Ga2Mo3O12 (space group R-3) / r²SCAN / average volume per atom 16.3 Å³/atom